Calculated properties

Formula  Symmetry  Case  Functional  Remark  ⁴⁷Ti anisotropic hyperfine coupling b (A∥ = a + 2b) [MHz]
rock-salt MgO  -  titanium–sodium complex (Ti(Mg)–Na(Mg)), charge -1, spin 1, about C2v symmetry, nucleus: Ti with 6 O at 2.13 to 2.20 Å, part of the defect and with the most spin  r²SCAN on HSE06 geometries  transition-metal guests' couplings missed their lab check; the orbital term is left out, and may be large; in a test radical the isotropic part was over 25% off the all-electron value  -7.24
monoclinic HfO2  P21/c  Ba on Hf's site next to Ti on Hf's site, charge -3, spin 1/2, about C1 symmetry, nucleus: Ti with 6 O at 1.83 to 2.24 Å, part of the defect and with the most spin  HSE06 hybrid DFT  transition-metal guests' couplings missed their lab check; the orbital term is left out, and may be large  17.7
4H-SiC  No. 186  fluorine–titanium complex (Fᵢ–Ti(Si)), 4H polytype, charge 0, spin 1/2, on the quasi-cubic site of Si, about Cs symmetry, nucleus: Ti with 1 F at 1.87 Å, 4 C at 1.99 to 2.20 Å and 3 Si at 2.53 to 2.58 Å, part of the defect and with the most spin  DD-PBE0 on HSE06 geometries  transition-metal guests' couplings missed their lab check; this charge is never the stable one; the orbital term is left out, and may be large  10.1
wurtzite AlN  P63mc  Ti on Al's site next to Y on Al's site, charge -1, spin 1, about Cs symmetry, nucleus: Ti with 5 N at 2.04 to 2.69 Å, part of the defect and with the most spin  PBEsol on HSE06 geometries  transition-metal guests' couplings missed their lab check; the orbital term is left out, and may be large  -4.94
monoclinic ZrO₂  -  titanium–carbon complex (Ti(Zr)–C(O)), charge +1, spin 1/2, on the O site with 3 Zr at a mean 2.09 Å, about C1 symmetry, nucleus: Ti with 1 C at 1.97 Å and 6 O at 1.98 to 2.28 Å, part of the defect, 1.97 Å from the atom with the most spin  PBEsol on HSE06 geometries  transition-metal guests' couplings missed their lab check; this charge is never the stable one; the orbital term is left out, and may be large  2.92
rutile TiO2  P42/mnm  Al on Ti's site next to F on O's site, charge -1, spin 1/2, about C1 symmetry, nucleus: Ti with 6 O at 1.92 to 2.00 Å, 3.57 Å from the atom with the most spin, mean of 2 alike  DD-PBE0 on HSE06 geometries  hardly checked against measurements for such a metal; the orbital term is left out, and may be large  -0.45
antiferrodistortive SrTiO₃  -  palladium dopant on a titanium site (Pd(Ti)), charge -2, spin 1, about Ci symmetry, nucleus: Ti with 6 O at 1.80 to 2.02 Å, 3.9 Å from the atom with the most spin, mean of 4 alike  PBEsol on HSE06 geometries  hardly checked against measurements for such a metal; some of the distortion may be the host's own; the orbital term is left out, and may be large  -0.83